Computed values

RPBE run on the Si adatom on Si-terminated C40 VSi2(10-10), top atoms shifted to the lowest form found in the cut's own cell (remark: the same calculation in r2SCAN missed its lab check on pure metals' adatoms; its lowest form is Si vacancy plus 2 × Si adatom; a lower path may exist; this form of the face wouldn't be stable in equilibrium) finished: migration barrier (across [010]) = 1.15 eV, migration barrier counted from the lowest metastable state on its path (across [010]) = 0.81 eV